Calculated properties

Within ωB97M-V//PBE0-D3(BJ), the gas-phase reaction Hf(NiPr2)4 → Hf(NHiPr)(NiPr2)3 + propene (remark: not checked against measurements) is found to have a one-step activation enthalpy at 298 K of 272.9 kJ/mol, a one-step free-energy barrier, ΔG‡, at T = 298 K and p = 1 bar of 276 kJ/mol, a one-step free-energy barrier, ΔG‡, at T = 500 K and p = 1 bar of 278 kJ/mol and a one-step free-energy barrier, ΔG‡, at T = 700 K and p = 1 bar of 280 kJ/mol. Within hybrid DFT (HSE06), Mg on Zr's site in monoclinic ZrO2 [P21/c] (charge -1, spin 1/2, about C1 symmetry, nucleus: O with 2 Zr at 1.99 to 2.02 Å and 1 Mg at 2.14 Å, 2.76 Å from the atom with the most spin) (remark: this charge is never the stable one) is found to have a local p-channel spin population (PAW-sphere projection) of 0.019 electrons. nitrogen substituting for oxygen in amorphous indium gallium zinc oxide (In:Ga:Zn = 10:1:1) (charge state 0, N–Ga bond length 1.93 Å, N–In bond lengths 2.21 and 2.33 Å) was studied in DFT (r2SCAN) (remark: a learned potential made the glass), where its net Bader charge of that nitrogen atom equals -1.14 e. Within one-shot HSE06 on r2SCAN+rVV10 orbitals and geometries, an isolated slab with 8 metal-atom layers built from bulk P42/nmc Hf0.5Zr0.5O2 in the (112) orientation (indices in the a, b, c = 3.6, 3.6, 5.2 Å setting, Hf/Zr alternating plane by plane, after adsorption of 1 HF per side per 37 Å² cell) (remark: not checked against measurements) is found to have a bulk energy difference ΔE, parent phase minus monoclinic (P21/c) phase of 125.9 meV per cation. Within transition-state theory on optB88-vdW//r2SCAN+rVV10, the reaction O-H* + Ru(EtCp)2 → O-Ru(EtCp)* + EtCpH (Ru(EtCp)2 = bis(ethylcyclopentadienyl)ruthenium) at a full inhibitor layer of aniline (bound by aniline + OH* → C6H6N* + H2O; 3.9 per nm²), less one molecule per cell, on a-Ta2O5 with a surface OH coverage of 4.7 per nm² (1.27 nm² supercell, gas pressure 10 Pa) (remark: not checked against measurements; crowded by its periodic images; from a constrained structure, not a true saddle; one patch of a glass that a learned potential made; the slab has a lower form; with estimated vibrations) is found to have an activation energy of the reaction from the adsorbed state, from the local Arrhenius slope at 250 °C of 0.99 eV, a decadic logarithm of the rate coefficient in s⁻¹ for reaction out of the adsorbed state at 250 °C of 2.5 and a lg(rf / s⁻¹) per site, reverse reaction excluded, T = 250 °C of -3.6. Within r2SCAN-D4//ωB97X-D3(BJ) (ωB97X-V for some structures), the bimolecular gas-phase addition step BH3 + RuO4 → RuH(O)3(BH2O) (remark: not checked against measurements; DFT didn't confirm the whole path; spin-contaminated; a lower saddle may exist) is found to have an enthalpy of the singlet transition state for step 2 of 2 relative to the separated reactants at 298 K of -35.0 kJ/mol. few-layer MoS2 (N = 4, stacking order AbA BcB CbC AcA) (stacking written from the bottom layer up, anion sites capitalized) was studied in DFT-LDA (remark: not checked against measurements), where its electrostatic potential offset of layer 2 relative to layer 1 (averaged over each layer's atoms, layers labelled from the bottom) equals -68.8 mV, its electrostatic potential offset of layer 3 relative to layer 2 (averaged over each layer's atoms, layers labelled from the bottom) equals 0.0 mV and its electrostatic potential offset of layer 4 relative to layer 3 (averaged over each layer's atoms, layers labelled from the bottom) equals 68.8 mV. Within PBEsol on HSE06 geometries, the Pd_Si defect in Si (charge +1, spin 1/2, about C3v symmetry, nucleus: Si with 3 Si at 2.34 to 2.38 Å and 1 Pd at 2.38 Å, 3.99 Å from the atom with the most spin, mean of 3 alike) is found to have an integrated spin magnetization in the atom's Voronoi volume of 0.038 electrons. An In atom (bonded to 4 O and 1 H; to 5 O without the defect; 1.90 Å from the defect) at an O vacancy holding one H (charge +1; as H on metal; the missing O was bonded to 1 In, 1 Ga and 1 Zn; nearest metals Zn at 1.9 Å, In at 2.1 Å, Ga at 2.7 Å, Zn at 3.4 Å and Zn at 3.4 Å) in a-InGaZnO4 at a low density of 5.53 g/cm³ was studied in LAK on r2SCAN geometries (remark: such values missed their lab check, which had only other elements; a learned potential made the glass; includes a lasting rearrangement of the glass), where its indium-115 quadrupolar coupling C_Q equals -265 MHz. Within DFT (r2SCAN), C at the asymmetric 52.2° grain boundary (3 -4 0)/(2 -11 10) (Σ75) in fcc Ir (lowest arrangement found, 1.8 solute atoms per nm²) (remark: not checked against measurements) is found to have a mean solute segregation energy relative to the most stable bulk Ir site (negative for binding) of -1.86 eV. Within r2SCAN+rVV10, the reaction Ti(NMe2)4 → C8H23N4Ti* + H* (by C-H scission; Ti(NMe2)4 = tetrakis(dimethylamido)titanium) at a full inhibitor layer of aniline (bound by aniline → C6H6N* + ½ H2; 1.9 per nm²), less one molecule per cell, on clean (0001) facet of Ru (in-plane cell area 1.57 nm²) (remark: not checked against measurements) is found to have a ΔETS (vs. separated reactants) of -2.36 eV, a transition-state energy relative to the adsorbed state of 0.45 eV, a transition-state destabilization by the inhibitor (positive if raised), inhibited minus uninhibited surface at their respective best sites of 0.98 eV and an energy change of reaction from isolated reactants to adsorbed products of -3.40 eV. Within DFT (r2SCAN), a Zn atom (bonded to 4 O; 3.02 Å from the defect) at interstitial H (charge -1; as a hydroxyl; nearest metals Ga at 2.4 Å, Ga at 2.5 Å, In at 2.6 Å, Zn at 3.0 Å and In at 3.1 Å) in amorphous 5:1:3 indium-gallium-zinc oxide (remark: not checked against measurements; a learned potential made the glass; it may ionize in a larger cell; metals trap two of the electrons, and in HSE06 such forms are almost never as stable as charge +1; includes a lasting rearrangement of the glass; without the cell's charged background, about 0.2 eV higher per unit of positive charge; with the core hole its sign may differ) is found to have a Zn 1s XPS binding energy shift (initial-state approximation) referenced to the mean of all Zn sites in the defect-free film of -0.22 eV and a Zn 1s binding energy shift without final-state effects, relative to the same atom in the absence of the defect of -0.11 eV. the aqueous cleavage of the Si-C bond of SiF3-CH2CH2SiH3 (a cluster model of SiC or SiCO) by water (3 further explicit waters, in pure water, associative path) was studied in ωB97M-V/C-PCM//B3LYP-D4 (remark: this method missed its lab check), where its activation free energy at 25 °C (largest rise from the reactants or any earlier minimum) equals 155.0 kJ/mol and its per-bond log10 TST rate (rate in s⁻¹) in water alone at T = 25 °C equals -14.4. Within r2SCAN-D4//ωB97X-D3(BJ), the gas-phase dissociative electron attachment e⁻ + BMe2(OMe) → BMe(OMe) + CH3⁻ (remark: not checked against measurements) is found to have a thermochemical threshold Eth(0 K) of 4.16 eV. Within ωB97X-D3(BJ), gaseous IrH3⁺ (doublet, cation of: iridium trihydride) is found to have an iridium–hydrogen distance (centre to ligand) of 1.534 Å, a smallest H–Ir–H bond angle of 65 ° and a largest H–Ir–H bond angle of 100 °. Within r2SCAN+rVV10, NbCl5 adsorbed on the clean Cu(111) surface (molecularly adsorbed at 1.14 per nm²) is found to have a distortion energy of the surface on adsorption of 0.15 eV, an adsorbate deformation energy of 1.76 eV, an interaction term of the adsorption energy, with adsorbate and surface in their deformed geometries of -4.08 eV, a non-local van der Waals contribution to the adsorption energy of -0.80 eV, a ΔZPE of adsorption of -0.01 eV and a harmonic wavenumber of the highest-frequency adsorbate mode of 382 1/cm.